## orthorhombic hafnium dioxide (Pca21), Mg-vacancy pair (Mg_Hf–v_O), charge -1, spin 1/2, on the O site with 3 Hf at a mean 2.10 Å, about C1 symmetry, nucleus: Mg with 6 O at 2.10 to 2.47 Å, part of the defect, 3.95 Å from the atom with the most spin
HSE06 results
remark: the electron may be partly the host's own; the isotropic part lacks core polarization
isotropic part of the ²⁵Mg hyperfine tensor: -13.1 MHz
axial component b of the ²⁵Mg hyperfine tensor (A∥ = A_iso + 2b): -0.91 MHz